## bare Mo(110), surface Mo atom (bonded to 10 Mo, and to C of the adsorbate; level with the adsorbate-free surface's top heavy atom; one of 4 alike) beside reacted CF2 (split into CF (on Mo) and F (on Mo)), coverage 0.89 per nm²
r²SCAN+rVV10 results
remark: other products may be lower
minimum bond distance r_min(Mo–Mo): 2.64 angstrom
longest Mo–Mo bond length: 3.28 angstrom
bond length between surface Mo and adsorbate C: 2.07 angstrom